{"compound": "spinel CdAl2O4", "space_group": "Fd-3m", "method": "r²SCAN", "remark": "without LO-TO splitting", "top optical phonon [cm-1]": 791}
{"compound": "pyrite-type magnesium dioxide", "system": "under biaxial strain of -1.5% in the (001) plane", "experiment": "unstrained MgO2 (Pa-3): density 3.3 g/cm³", "method": "HSE", "density [g/cm³]": 3.382, "mean distance to the nearest neighbour [Å]": 1.655, "shortest distance from O to its first shell of neighbours [Å]": 1.456, "longest distance from O to its first shell of neighbours [Å]": 1.456, "strain normal to the (001) plane [%]": 0.933}